homogeneous gas reaction in which WO2Cl2 and Zn(C2H5)2 swap ligands to yield WO2(C2H5)Cl and Zn(C2H5)Cl / transition-state theory with Eckart tunneling on ωB97M-V//ωB97X-D3(BJ) (remark: not checked against measurements; overstated, as the saddle lies below the reactants) / log10 of the rate constant in cm³ molecule⁻¹ s⁻¹ (100 °C, high-pressure limit) -15.9 / log10 of the rate constant in cm³ molecule⁻¹ s⁻¹ (200 °C, high-pressure limit) -15.9 / log10 of the rate constant in cm³ molecule⁻¹ s⁻¹ (300 °C, high-pressure limit) -15.9 / log10 of the rate constant in cm³ molecule⁻¹ s⁻¹ (400 °C, high-pressure limit) -15.9
the gas-phase ligand exchange MoOCl3 + SiH2I2 → MoOCl2I + SiH2ClI / transition-state theory with Eckart tunneling on PBE0-D3(BJ)//ωB97X-D3(BJ) (remark: not checked against measurements) / log10 of the rate constant in cm³ molecule⁻¹ s⁻¹ (100 °C, high-pressure limit) -18.7 / log10 of the rate constant in cm³ molecule⁻¹ s⁻¹ (200 °C, high-pressure limit) -18.1 / log10 of the rate constant in cm³ molecule⁻¹ s⁻¹ (300 °C, high-pressure limit) -17.8 / log10 of the rate constant in cm³ molecule⁻¹ s⁻¹ (400 °C, high-pressure limit) -17.5